YSb₂ in P4/nmm was studied in DFT-HSE06, where its mean atomic volume equals 27 Å³/atom.